Calculated properties

## BaLa (No. 187)
r2SCAN results
remark: doubtful
mean Fermi velocity: 2.121 10⁵ m/s

## As2SSe2 (R-3m)
r2SCAN+D3(BJ) results
lattice constant a: 3.710 Å
lattice constant c: 27.71 Å
density: 5.127 g/cm³
mean distance to the nearest neighbour: 2.618 Å
shortest distance from Se to its first shell of neighbours: 2.599 Å
longest distance from Se to its first shell of neighbours: 2.599 Å